orthorhombic ScLa<sub>2</sub>SbO<sub>7</sub> (Imma)
functional: r2SCAN+SOC
VB spin splitting: 0.00 meV
k-linear spin-splitting coefficient of the valence band: 0.00 eV Å
spin splitting of the conduction band: 0.00 meV
SOC-induced spin-splitting parameter α (conduction band): 0.00 eV Å

monoclinic barium lead beryllium fluoride BaPbBe<sub>2</sub>F<sub>8</sub> (C2/m)
functional: r2SCAN+SOC
VB spin splitting: 0.00 meV
k-linear spin-splitting coefficient of the valence band: 0.00 eV Å
spin splitting of the conduction band: 0.00 meV
SOC-induced spin-splitting parameter α (conduction band): 0.00 eV Å